Computed values

At the HSE12s level, a (001)-oriented monoclinic MgRuO4 surface (P21/c) (slab thickness = 5.0 Å) (remark: doubtful: this k-mesh is coarse for a metal) shows an IP of 6.95 eV.
According to DFT-PBEsol, a neutral mercury-on-cadmium antisite defect (Hg_Cd) (next to 4 Te) in trigonal Cd2HgSeTe2 (P3m1) (36 atoms per supercell, pure elements as reference) has a defect formation enthalpy ΔHf of 0.48 eV.
At the DFT (LDA) level, the (001) surface of SrPo (Fm-3m) (13.5 Å film) (remark: doubtful: it includes the strain energy of another functional's geometry) shows a surface formation energy of 0.40 J m-2.
At the DFT (r2SCAN) level, a (11-20)-oriented monoclinic RuCo2Ni2Al5 surface (Cm) (slab thickness = 8.1 Å) shows a D(E) averaged from about 0.2 eV below to about 0.2 eV above EF of 0.375 states/eV per atom, a near-EF spin polarization of -9.03 % and a largest single-site spin moment (m_max) of 1.384 μB.
According to r²SCAN+rVV10, monoclinic MnIrCl6 (C2) has a largest single-site spin moment (m_max) of 4.065 μB.
According to DFT (r2SCAN), monoclinic AgGaP2Se6 (C2) has an absorption edge at α = 10 μm⁻¹ of 2.396 eV, a spectral reflectance at 589 nm of 29.63 %, a refractive index at 589 nm of 3.369, an extinction coefficient at 589 nm of 0.247, a refractive index at 193 nm of 2.511 and an extinction coefficient at 193 nm of 1.772.
At the GAM level, a (010)-oriented orthorhombic Ti2TaRu3 surface (Cmmm) (slab thickness = 13.0 Å) shows a D(E) averaged from about 0.2 eV below to about 0.2 eV above EF of 0.629 states/eV per atom.
At the r²SCAN+D3(BJ) level, triclinic K2RuOsO2Cl8 (P-1) shows a formation energy from the elements of -1.25 eV atom⁻¹.
According to PET-OMat-S (machine-learned potential), barium incorporated on the lanthanum sublattice (Ba_La) in tetragonal La2Cu2O5 (P42/m) (substituted fraction x = 1/8) has an energy of substitution of 3.21 eV.
At the DFT (r2SCAN) level, lithium incorporated on the germanium sublattice (Li_Ge) in A15 V3Ge (Pm-3n) (substituted fraction x = 1/8) shows a D(E) averaged from about 0.4 eV below to about 0.4 eV above EF of 1.215 states/eV per atom.
At the PBEsol+DMFT level, trigonal WCo4Al (P-3m1) shows a calculated energy gap of 0.00 eV.
At the vdW-DF-cx level, the (11-20) surface of BaPdO3 (P63mc) (5.7 Å film) shows an IP of 4.20 eV.
At the DFT-PBEsol level, Mn substituting for Co (site 1 of 2) in Ru7Co3 (P-6m2) (11.1% Mn) (remark: doubtful) shows a D(E) averaged from about 0.4 eV below to about 0.4 eV above EF of 1.002 states/eV per atom, a near-EF spin polarization of -0.74 %, a cell spin magnetic moment of 6.426 μB and a largest single-site spin moment (m_max) of 1.669 μB.
According to HISS, orthorhombic Li3NbO4 (Pmn21) has a calculated lowest direct bandgap of 8.129 eV.
According to MACE-MPA-0 (machine-learned potential), a (100)-oriented tetragonal ordered Ca3Ga0.5Al0.5 surface (I4/mmm) (slab thickness = 7.9 Å) has a surface formation energy of 0.52 J m-2.
At the DFT (r2SCAN) level, a (11-20)-oriented rhombohedral MgLa2HfO6 surface (R-3) (slab thickness = 5.7 Å) shows a calculated lowest direct bandgap of 4.214 eV.
At the r²SCAN+D3(BJ) level, trigonal TiMo3N4 (P3m1) shows a formation energy from the elements of -0.87 eV atom⁻¹.
At the hybrid DFT (HSE06) level, the (110) surface of MgLa2O4 (Cmce) (10.0 Å film) shows a calculated energy gap of 4.31 eV.
At the r²SCAN+rVV10+SOC level, orthorhombic UWC2 (Pnma) (remark: doubtful: it includes the strain energy of another functional's geometry) shows a formation energy from the elements of -0.46 eV atom⁻¹.
At the optPBE-vdW level, silicon incorporated on the arsenic sublattice (Si_As) (next to 4 In) in orthorhombic In3AlAs2Sb2 (Pmm2) (substituted fraction x = 1/8) (remark: doubtful: it includes the strain energy of another functional's geometry) shows an energy of substitution of 1.24 eV.
According to HSE12s, niobium incorporated on the titanium sublattice (Nb_Ti) in tetragonal TiW7 (P-4m2) (substituted fraction x = 1/4) has a D(E) averaged from about 0.4 eV below to about 0.4 eV above EF of 0.515 states/eV per atom.
According to DFT (r2SCAN), Mn substituting for Rh in CaAgRhH6 (F-43m) (1 in 4) (remark: doubtful: the run may have ended in a false, metastable or unconverged electronic or spin state) has an energy of substitution of 2.35 eV.
At the PET-OMat-S (machine-learned potential) level, vanadium incorporated on the molybdenum sublattice in cubic Mo3Zn (Pm-3n) (substituted fraction x = 1/24) shows an energy of substitution of -0.08 eV.
At the DFT (LDA) level, a (110)-oriented monoclinic Zn2ZrF8 surface (C2/m) (slab thickness = 11.2 Å) shows an E_vac − E_CBM of 4.56 eV.
At the HSEsol+SOC level, a (11-20)-oriented rhombohedral La2RhSe surface (R-3m) (slab thickness = 6.2 Å) shows a calculated energy gap of 0.00 eV.
According to MACE-MPA-0 (machine-learned potential), trigonal LaSnSbO6 (P312) has an arithmetic mean of the Voigt and Reuss shear moduli of 52.78 GPa, a VRH Young's modulus of 138.6 GPa, an elastic stiffness c11 of 234.2 GPa, an elastic stiffness c12 of 109.1 GPa, an elastic stiffness c13 of 79.10 GPa and an elastic stiffness c33 of 149.2 GPa.
According to hybrid DFT (HSE06), tetragonal IrGaAl4 (I41/amd) has a D(E) averaged from about 0.4 eV below to about 0.4 eV above EF of 0.286 states/eV per atom.
According to DFT-PBEsol, a (001) slab of Ta3Mo4 (t_film ≈ 11 Å, surface ∥ parent {100}_cubic, outermost Mo → Nb) has an average distance from each atom to its closest neighbor of 2.764 angstrom, a thickness t measured between outermost atomic centres of 9.745 angstrom and a nearest-neighbor distance between a substituted site and the rest of the film of 2.803 angstrom.
At the MS1 level, the (010) surface of Cd2STe (Pmc21) (22.5 Å film) shows an E_vac − E_CBM of 4.34 eV.
According to r²SCAN+SOC, a neutral silver-on-selenium antisite defect (Ag_Se) in monoclinic Y4AgSeS2 (P2/m) (32-atom simulation cell) has a D(E) averaged from about 0.4 eV below to about 0.4 eV above EF of 0.514 states/eV per atom.
At the DFT-PBEsol level, a (110)-oriented tetragonal ordered Zr0.5Ti0.5Fe surface (P4/mmm) (slab thickness = 8.5 Å) shows a D(E) averaged from about 0.2 eV below to about 0.2 eV above EF of 1.013 states/eV per atom.
At the DFT-PBEsol level, triclinic In4Ag3AuAs8 (P-1) shows a D(E) averaged from about 0.4 eV below to about 0.4 eV above EF of 0.277 states/eV per atom and an energy relative to the composition-weighted average of InAuAs2 and InAgAs2 in their C2/m forms of -0.929 meV atom⁻¹.